{"formula": "TiVO4(100)", "sg": "No. 113", "case": "slab thickness = 4.6 Å", "xc": "GGA-PBEsol", "WF [eV]": 5.16}